trigonal Al₃As₈Ga₃In₂ (P3m1), P3m1 ordering, 40% unlike pairs / DFT-PBEsol / E_rel (reference: P3m1 ordering, 20% unlike pairs) 0.035 meV atom⁻¹
trigonal C₅Si₂Ta₂Ti (P3m1), P3m1 ordering, 40% unlike pairs / hybrid DFT (HSE06) (remark: doubtful: it includes the strain energy of another functional's geometry) / E_rel (reference: P3m1 ordering, 20% unlike pairs) 37.74 meV atom⁻¹
Mg2CdZnS4 (P3m1), P3m1 order with 40% unlike pairs / PET-OMAD-S (machine-learned potential) / E_rel (reference: P3m1 ordering, 20% unlike pairs) 0.713 meV atom⁻¹
trigonal C₄Si₂TiW (P3m1), P3m1 ordering, 30% unlike pairs / DFT (LDA) (remark: doubtful: it includes the strain energy of another functional's geometry) / E_rel (reference: P3m1 ordering, 20% unlike pairs) 32.00 meV atom⁻¹
trigonal AsGa₄NP₂ (P3m1), P3m1 ordering, 40% unlike pairs / hybrid DFT (HSE06) (remark: doubtful: it includes the strain energy of another functional's geometry) / E_rel (reference: P3m1 ordering, 20% unlike pairs) -1.685 meV atom⁻¹
trigonal C₅Nb₂Si₂Zr (P3m1), P3m1 ordering, 40% unlike pairs / BEEF-vdW (remark: doubtful: it includes the strain energy of another functional's geometry) / E_rel (reference: P3m1 ordering, 20% unlike pairs) 50.56 meV atom⁻¹
trigonal Cd₂HgMgTe₄ (P3m1), P3m1 ordering, 30% unlike pairs / SevenNet-0 (machine-learned potential) / E_rel (reference: P3m1 ordering, 20% unlike pairs) -1.444 meV atom⁻¹
trigonal As₂Sb₂TiZr₃ (P3̄m1), P3m1 ordering, 5% unlike pairs / TPSS (remark: doubtful: it includes the strain energy of another functional's geometry) / E_rel (reference: P3m1 ordering, 20% unlike pairs) 2.565 meV atom⁻¹